Simulation summary

* Na2PdIrF8 (space group P-1), 193Ir Mössbauer spectrum: r2SCAN Ir isomer shift relative to Ir metal -1.69 mm/s